DFT results

Sc3Pb (Pm-3m) was studied in PET-OMat-S (machine-learned potential), where its enthalpy of formation equals -0.3 eV per atom.

La2Si3 (No. 44) was studied in DFT-LDA, where its near-Fermi-level density of states (DOS, window half-width ≈ 0.2 eV) equals 0.347 states/eV per atom.

Within HSE06 hybrid DFT, LiBSe2 (No. 122) (at 1.5 GPa) is found to have a calculated lowest direct bandgap of 2.719 eV.

HfMoN (P4/nmm) was studied in HSE06 hybrid DFT, where its lowest optical phonon frequency at Γ (imaginary shown as negative) equals 125.7 cm⁻¹.

ordered MoGe0.5Si1.5 (No. 129) was studied in HISS, where its calculated electronic band gap equals 0.0 eV.

Within optB88-vdW, GaIr2YCa (No. 44) (remark: doubtful: it includes the strain energy of another functional's geometry) is found to have an enthalpy of formation of -0.8 eV per atom.

ordered Mg0.2Zn0.8Te (No. 119) was studied in DFT (PBEsol), where its elastic tensor component C13 equals 37.83 GPa, its elastic tensor component C33 equals 65.81 GPa, its elastic tensor component C44 equals 25.40 GPa, its Poisson's ratio (Hill) equals 0.311, its speed of sound (longitudinal, polycrystalline) equals 3.737 km s⁻¹ and its S-wave velocity of the polycrystalline material equals 1.956 km s⁻¹.

Within HSE06 hybrid DFT, β-tungsten(VI) oxide (No. 60) (uniaxial ε_[100] = +1%, ε⊥ = 0) is found to have an average nearest-neighbor distance of 1.776 Å, a smallest first-neighbour distance of tungsten of 1.761 Å and a longest W–X distance (X = first-shell neighbor) of 2.122 Å.

Within HSE06 hybrid DFT, ordered Mg0.5Cd0.25Zn0.25Te (No. 160) is found to have a calculated electronic band gap of 2.1 eV.

Hg3AsClI2 (No. 6) was studied in PBEsol+SOC (remark: doubtful: the gap is so narrow that the bands may be inverted), where its hole effective mass (harmonic mean over directions) equals 0.084 m_0.

Ni2Pt3RuW2 (No. 69) was studied in PET-OMat-S (machine-learned potential), where its average volume per atom equals 14 Å³ per atom.

AgTa (No. 123) was studied in DFT (PBEsol), where its in-plane ρ0 × λ (⊥ c) equals 4.872 10⁻¹⁶ Ω m² and its bulk resistivity × MFP, c direction equals 11.45 10⁻¹⁶ Ω m².